DFT results

When rutile TiO2 with 1 Ti replaced by Sn in a supercell of 8 formula units ((101) film coherently strained to RuO2, space group P-1) is calculated with r2SCAN+rVV10 (remark: not checked against measurements; for one orientation of the dopants), the Sn effective coordination number is 6, the maximum displacement d_max of Sn from its ideal site is 0.00 Å and the maximum displacement d_max of O from its ideal site is 0.12 Å. We ran r2SCAN+rVV10 on HfO2:Sn (25 cat%) in the monoclinic P21/c phase (fully relaxed Hf24Sn8O64 supercell, one special quasi-random structure) and found that its effective coordination number of tin is 6.1, its average bond length lav of Sn is 2.084 Å, its effective coordination number of hafnium is 6.5, its average bond length lav of Hf is 2.117 Å, its effective coordination number of oxygen is 3.3 and its average bond length lav of O is 2.113 Å. When Hf0.5Zr0.5O2:Sn (18.8 cat%) in the monoclinic P21/c phase (fully relaxed Hf13Zr13Sn6O64 supercell, one special quasi-random structure) is calculated with r2SCAN+rVV10, the effective coordination number of tin is 6.1, the average bond length lav of Sn is 2.093 Å, the effective coordination number of hafnium is 6.6, the average bond length lav of Hf is 2.123 Å, the effective coordination number of zirconium is 6.6 and the average bond length lav of Zr is 2.135 Å. When Sn-alloyed anatase TiO2 with 1 Sn on the Ti sublattice per 16 formula units (unstressed P-4m2 structure) is calculated with r2SCAN+rVV10 (remark: not checked against measurements), the Sn effective coordination number is 6, the maximum displacement d_max of Sn from its ideal site is 0.00 Å and the maximum displacement d_max of O from its ideal site is 0.09 Å.